Cu2O [Pn-3m], vanadium (V, which isn't a vacancy) on Cu's site by DD-RSH-CAM (remark: this charge state isn't settled) → distance from the V atom to its nearest neighbour, O (charge +2) 1.85 Å, displacement of the V atom from the lattice site (charge +2) 0.04 Å, distance from the V atom to its nearest neighbour, O (charge +1) 1.86 Å, displacement of the V atom from the lattice site (charge +1) 0.01 Å, distance from the V atom to its nearest neighbour, O (charge 0) 1.92 Å, displacement of the V atom from the lattice site (charge 0) 0.00 Å
orthorhombic lead zirconate [Pbam], vanadium-on-Pb substitution, 4h Wyckoff site, 8 O neighbours, mean distance 2.73 Å by HSE06 → distance from the V atom to its nearest neighbour, O (charge -2) 2.06 Å, displacement of the V atom from the lattice site (charge -2) 1.30 Å